Simulation summary

Sr₄Ta₆O₁₉ in I23 by r²SCAN+rVV10 => formation energy -3.27 eV/atom
Ag₂ZnSiSe₂S₂ in C2 by r2SCAN => lattice thermal conductivity along a at 300 K by the Boltzmann equation in r2SCAN 0.60 W/(m K), lattice thermal conductivity along b at 300 K by the Boltzmann equation in r2SCAN 0.65 W/(m K), lattice thermal conductivity along c at 300 K by the Boltzmann equation in r2SCAN 0.75 W/(m K), free path beyond which half of the heat is carried at 300 K by the Boltzmann equation in r2SCAN 4.8 nm, mean lattice thermal conductivity with one isotope of each element at 300 K by the Boltzmann equation in r2SCAN 0.67 W/(m K), share of the heat-carrying phonons' scattering that is by four-phonon collisions at 300 K by the Boltzmann equation in r2SCAN 30.0 %
Li₂TaN₂F in P3̄m1, element: N, hole: whole by r²SCAN, with a whole hole => first inflection of the N K edge with a whole hole 396.6 eV, first peak of the N K edge with a whole hole 397.44 eV, cross-section at the first peak of the N K edge with a whole hole 1.016 Mb, tallest peak of the N K edge with a whole hole 402.9 eV
CuAlGeTe₄ in I4̄ by r2SCAN => formation energy -0.27 eV/atom
scheelite-type BaMoO₄ in I4₁/a by HSE06 => calculated least direct gap 5.73 eV, density 4.88 g/cm³, energy above competing phases -145 meV/atom; vs expt.: optical gap = 4.3 eV (scheelite, powder, solid-state synthesis at 900 C, crystallite size 154 nm, UV-Vis absorption), density = 4.975 g/cm³ (298 K)
Hf₃Sn in Cmcm, no spin by r2SCAN => density 12.65 g/cm³, cohesive energy 5.84 eV/atom, states at Fermi level 0.659 per eV per atom
Mg₃CdS₄ in P4̄3m by Boltzmann equation in r²SCAN => share of the lattice thermal conductivity that is tunnelling between modes at 300 K by the Boltzmann equation in r2SCAN 1.82 %, ratio of the best direction's lattice thermal conductivity to the worst's at 300 K by the Boltzmann equation in r2SCAN 1.00, lattice thermal conductivity in its worst direction at 300 K by the Boltzmann equation in r2SCAN 12.86 W/(m K), mean width of the phonons, as a share of their frequency, at 300 K by the Boltzmann equation in r2SCAN 0.93 %, mean lattice thermal conductivity at 300 K by the Boltzmann equation in r2SCAN 12.86 W/(m K)
RbIO2F2 in Pca21 by r²SCAN+rVV10 => net magnetic moment 0.00 μB/atom
AuAs₂ in C2/c by isotropic Eliashberg theory in r²SCAN => superconducting temperature by isotropic Eliashberg theory in r2SCAN 2.2 K
Tl2GeS3 in P-1, temperature: 600, carriers: holes, doping: 19 by r2SCAN => ratio of the best axis's peak power factor with holes at 600 K by AMSET to the worst axis's at that doping 6.8, peak figure of merit with holes at 600 K for an assumed lattice 0.22, holes' deformation potential 1.5 eV, electronic permittivity, as AMSET was given it 6.9
Ti₃Co₃Ga in Cmcm by r2SCAN => formation energy -0.28 eV/atom
Sc₄Ni₂In₅ in P2/m by r2SCAN => formation energy -0.54 eV/atom